Calculated properties

## Pd2AuAl in P4/mmm
SOGGA results
lowest zone-center optical phonon frequency (negative if imaginary): 96.79 cm⁻¹

## orthorhombic Mn₃Co₂Ni₇ in Pmmm, orthorhombic
MEAM (force field) results
lowest zone-center optical phonon frequency (negative if imaginary): 96.15 cm⁻¹

## rhombohedral Sc₅SeP₄ in R-3m, rhombohedral
PBEsol results
lowest zone-center optical phonon frequency (negative if imaginary): 95.71 cm⁻¹

## tetragonal Co₂Pd₂Mn in I4mm, tetragonal
PBEsol results
lowest zone-center optical phonon frequency (negative if imaginary): 101.2 cm⁻¹

## monoclinic CaO₆Br₂ in C2/c, monoclinic
SevenNet-0 (machine-learned potential) results
lowest zone-center optical phonon frequency (negative if imaginary): -35.19 cm⁻¹

## Al3CoNi in P3m1
EAM (force field) results
lowest zone-center optical phonon frequency (negative if imaginary): 107.1 cm⁻¹

## orthorhombic AgPbI₃ in Cmcm, orthorhombic
AM05 results
lowest zone-center optical phonon frequency (negative if imaginary): -27.29 cm⁻¹

## hexagonal MgZnSi in P6₃/mmc, hexagonal
PBEsol results
lowest zone-center optical phonon frequency (negative if imaginary): -102.8 cm⁻¹

## triclinic C₃H₃N₃S₃ in P-1, triclinic
HSE06+D3(BJ) results
lowest zone-center optical phonon frequency (negative if imaginary): 20.83 cm⁻¹

## orthorhombic RuPd₄IrSi₃ in Amm2, orthorhombic
MACE-MPA-0 (machine-learned potential) results
lowest zone-center optical phonon frequency (negative if imaginary): 52.52 cm⁻¹

## Y2PdMn3Al4 in P-4m2
PBEsol results
lowest zone-center optical phonon frequency (negative if imaginary): 81.60 cm⁻¹

## TaTi6 in I4/mmm
PET-MAD-S 1.6 (machine-learned potential) results
lowest zone-center optical phonon frequency (negative if imaginary): 70.02 cm⁻¹

## trigonal GaAl₅P₆ in P31m, trigonal, +1% uniaxial strain along [11-20], other dimensions held
PBEsol results
lowest zone-center optical phonon frequency (negative if imaginary): 93.17 cm⁻¹
average ε∞: 8.749
static refractive index n(0) averaged over directions: 2.958

## rhombohedral Sc₂NiAl₃ in R-3m, rhombohedral
PBEsol results
lowest zone-center optical phonon frequency (negative if imaginary): 129.5 cm⁻¹

## tetragonal ZrFe₂In in P4/mmm, tetragonal
MACE-MPA-0 (machine-learned potential) results
lowest zone-center optical phonon frequency (negative if imaginary): 114.1 cm⁻¹

## orthorhombic Ni₆Al₅Pb in Cmmm, orthorhombic
MACE-MPA-0 (machine-learned potential) results
lowest zone-center optical phonon frequency (negative if imaginary): 60.26 cm⁻¹

## rhombohedral NaRuS₃ in R-3, rhombohedral
MACE-MPA-0 (machine-learned potential) results
lowest zone-center optical phonon frequency (negative if imaginary): 73.03 cm⁻¹

## hexagonal CrV₃C₂N₂ in P-6m2, hexagonal
MACE-MPA-0 (machine-learned potential) results
lowest zone-center optical phonon frequency (negative if imaginary): 99.56 cm⁻¹

## tetragonal Ni₅Sn₂ in P4/mmm, tetragonal
MACE-MPA-0 (machine-learned potential) results
lowest zone-center optical phonon frequency (negative if imaginary): 89.32 cm⁻¹

## cubic CsSrH₃ in Pm-3m, cubic, -1% uniaxial strain along [001]
r2SCAN results
lowest zone-center optical phonon frequency (negative if imaginary): 69.34 cm⁻¹

## trigonal YNi₂O₆ in P-31m, trigonal
PET-OMat-S (machine-learned potential) results
lowest zone-center optical phonon frequency (negative if imaginary): 150.1 cm⁻¹

## rhombohedral Zr₅C₄O in R-3m, rhombohedral
SevenNet-l3i5 (machine-learned potential) results
lowest zone-center optical phonon frequency (negative if imaginary): 71.43 cm⁻¹

## tetragonal MgBeGe₂P₄ in I-4, tetragonal
PET-OMat-S (machine-learned potential) results
lowest zone-center optical phonon frequency (negative if imaginary): 115.8 cm⁻¹

## triclinic C₁₀H₂₄Cu₂N₄O₈ in P-1, triclinic, at 4 GPa
r²SCAN+D3(BJ) results
remark: not the ground state
lowest zone-center optical phonon frequency (negative if imaginary): 82.71 cm⁻¹

## tetragonal Ti₂CrIr₂NiGa₂ in P-4m2, tetragonal
PBEsol results
lowest zone-center optical phonon frequency (negative if imaginary): 92.37 cm⁻¹

## indium beta-alumina (InAl₁₁O₁₇)
PBEsol results
lowest zone-center optical phonon frequency (negative if imaginary): 35.97 cm⁻¹
average ε∞: 3.270
static refractive index n(0) averaged over directions: 1.808
extraordinary minus ordinary refractive index: 0.023

## double perovskite Ba₂MnWO₆
MACE-MPA-0 (machine-learned potential) results
remark: not the ground state
lowest zone-center optical phonon frequency (negative if imaginary): 53.59 cm⁻¹

## tetragonal Hf₄MoSi₃ in I4/mcm, tetragonal
SevenNet-l3i5 (machine-learned potential) results
lowest zone-center optical phonon frequency (negative if imaginary): 70.44 cm⁻¹

## CuCo2Ni in I-4m2
LDA results
lowest zone-center optical phonon frequency (negative if imaginary): 199.3 cm⁻¹

## tetragonal Co₄Pd₅In in P4/mmm, tetragonal
MACE-MPA-0 (machine-learned potential) results
lowest zone-center optical phonon frequency (negative if imaginary): 49.66 cm⁻¹

## tetragonal MnFe₃Co₃Pt in P4mm, tetragonal
PET-OMat-S (machine-learned potential) results
remark: not the ground state
lowest zone-center optical phonon frequency (negative if imaginary): 98.25 cm⁻¹

## monoclinic C₂₀H₈Cl₄N₂ in P2₁/c, monoclinic, at 3 GPa
rVV10 results
lowest zone-center optical phonon frequency (negative if imaginary): 34.57 cm⁻¹